Computed values

Task: estimate the r²SCAN result for TlV2Cl8 [C2/m].
Answer: formation energy per atom -1.42 eV/atom

Task: estimate the r²SCAN result for Al₂RuTc₂B₂ [Cmmm].
Answer: formation energy per atom -0.63 eV/atom

Q: What does HSE give for TaTlTeO₆ [P312]?
A: The formation energy per atom is -1.68 eV/atom.

Task: estimate the r²SCAN result for ScAsS [Pnma].
Answer: formation energy per atom -1.46 eV/atom

Task: estimate the r2SCAN+rVV10 result for SnIn₃Pd [C222₁] (spin-restricted).
Answer: formation energy per atom -0.25 eV/atom

Q: What does r²SCAN give for Rh₄FeSi₂ [R-3m]?
A: The formation energy per atom is -0.68 eV/atom.

Task: estimate the r2SCAN+rVV10 result for cubic K2SiH6 [Fm-3m].
Answer: formation energy per atom -0.27 eV/atom

Q: What does r²SCAN give for zirconium(IV) nitride [Cmcm]?
A: The formation energy per atom is -1.78 eV/atom.

Q: What does r2SCANh give for Mg2CdS3 [P-3m1]?
A: The formation energy per atom is -1.38 eV/atom.

Q: What does r2SCAN+rVV10 give for sodium yttrium sulfide [R-3m]?
A: The formation energy per atom is -2.16 eV/atom.

Q: What does r²SCAN give for TiSrN₂ [P4/nmm]?
A: The formation energy per atom is -1.61 eV/atom.

Q: What does r²SCAN give for Ir₈Ta [I4/mmm]?
A: The formation energy per atom is -0.28 eV/atom.

Q: What does r²SCAN give for monoclinic scandium oxyfluoride [P2₁/c]?
A: The formation energy per atom is -4.09 eV/atom.

Task: estimate the r²SCAN result for Mn₂TaB₄ [Immm].
Answer: formation energy per atom -0.60 eV/atom

Q: What does r2SCAN+rVV10 give for Ag₃KTeSe [P-1]?
A: The formation energy per atom is -0.45 eV/atom.

Q: What does r²SCAN give for CuCdAlTe3 [C2221]?
A: The formation energy per atom is -0.46 eV/atom.

Task: estimate the r2SCAN+rVV10 result for ordered Cd₀.₇₅Zn₀.₂₅Te [P-43m].
Answer: formation energy per atom -0.51 eV/atom

Task: estimate the vdW-DF-cx result for TbAl2Si2 [P-3m1].
Answer: formation energy per atom -0.41 eV/atom

Task: estimate the HSEsol result for HfCu₄Te₄ [I-42m].
Answer: formation energy per atom -0.45 eV/atom

Q: What does r2SCAN+rVV10 give for Bi4InSe7 [P-3m1]?
A: The formation energy per atom is -0.44 eV/atom.

Task: estimate the r2SCAN+U result for CrLi₄Cl₆F [R3].
Answer: formation energy per atom -1.99 eV/atom

Q: What does rev-vdW-DF2 give for Sn2Te3 [P-3m1]?
A: The formation energy per atom is -0.21 eV/atom.

Q: What does r²SCAN give for MoIr7 [Fm-3m]?
A: The formation energy per atom is -0.14 eV/atom.

Q: What does r2SCAN+rVV10 give for Mg2In2Te5 [P-3m1]?
A: The formation energy per atom is -0.68 eV/atom.